## gaseous nPr, name: propyl radical
ωB97X-D3(BJ) results
zero-point energy: 2.415 eV

## 4H-SiC in P63mc, F on C's site next to a vacancy of C, 4H polytype, charge +3, on the C site with 4 Si at 1.89 Å and the C site with 4 Si at 1.88 to 1.90 Å, atom: C with 4 Si at 1.84 to 1.92 Å, 3.0 Å from the defect
PBEsol ΔSCF on r²SCAN geometries results
remark: such values missed their lab check
core-level C 1s binding-energy shift (relative to the same site in the perfect crystal): 1.38 eV
core-level C 1s binding-energy shift (relative to the mean over C's sites in the perfect crystal): 1.36 eV

## gas-phase formation of ScBr<sub>2</sub>Cl and Al(CH<sub>3</sub>)<sub>2</sub>Br from ScBr<sub>3</sub> and Al(CH<sub>3</sub>)<sub>2</sub>Cl via ligand exchange
collision-limit rate theory on PBE0-D3(BJ)//ωB97X-D3(BJ) results
remark: not checked against measurements; no saddle was found, and the real rate may be far lower; the pair may be trapped as a complex
log10 of an upper bound on the rate constant in cm³ molecule⁻¹ s⁻¹ (100 °C, high-pressure limit): -9.7
log10 of an upper bound on the rate constant in cm³ molecule⁻¹ s⁻¹ (200 °C, high-pressure limit): -9.7
log10 of an upper bound on the rate constant in cm³ molecule⁻¹ s⁻¹ (300 °C, high-pressure limit): -9.6
log10 of an upper bound on the rate constant in cm³ molecule⁻¹ s⁻¹ (400 °C, high-pressure limit): -9.6

## N_O defect in a-In-Ga-Zn-O with a cation ratio of In:Ga:Zn = 5:1:3, at an O site originally bonded to In at 2.07 Å, Zn at 2.15 Å, In at 2.23 Å, In at 2.34 Å, Fermi level at the conduction band minimum, against ½N2 and ½O2
DD-PBE0 results
remark: a learned potential made the glass; not checked against measurements, and a related check on crystals missed; a single hole may be bound too weakly; one site in one model; may include the glass's own relaxation
formation energy (charge 0): 4.47 eV

## Ar + Ti system (two neutral atoms in free space), lowest potential curve found, separated-atom asymptote set to zero
scalar-relativistic r²SCAN results
remark: not checked against measurements; r2SCAN's free Ti atom has a configuration that isn't the lowest in CCSD(T)
interaction energy (0.8 Å apart): 197.5 eV
interaction energy (0.9 Å apart): 123.5 eV
interaction energy (1 Å apart): 82.14 eV
interaction energy (1.1 Å apart): 57.65 eV
interaction energy (1.2 Å apart): 39.70 eV
interaction energy (1.3 Å apart): 27.49 eV

## initially bare surface of amorphous HfO<sub>2</sub> with sulfur replacing 7.5 oxygen atoms per square nanometer, A = 1.20 nm² per surface cell
r²SCAN+rVV10 results
remark: a rebuilt layer, which a real surface needn't reach; one patch of a glass that a learned potential made; the slab may be too thin
highest occupied level of the slab's upper half (relative to vacuum): -7.06 eV
lowest unoccupied level of the slab's upper half (relative to vacuum): -4.18 eV

## dissociative ionization of gaseous InH<sub>3</sub>(OH<sub>2</sub>) into InH<sub>2</sub>(OH<sub>2</sub>) + H⁺ + 2 e⁻ by electron impact
r²SCAN-D4//ωB97X-D3(BJ) results
remark: not checked against measurements
thermochemical threshold energy at 0 K: 16.61 eV

## gas-phase reaction Ru(CO)4(NMe3) → Ru(CO)3(NMe3) + CO
PBE0-D3(BJ) results
Ru-C distance to the leaving ligand in the reactant: 1.933 Å
total Wiberg-Mayer bond order to the leaving ligand: 0.83
relaxed force constant of the bond that breaks: 225 N/m
Bader charge on the leaving ligand in the reactant: -0.26 e
electronic dissociation energy to unrelaxed fragments: 184 kJ/mol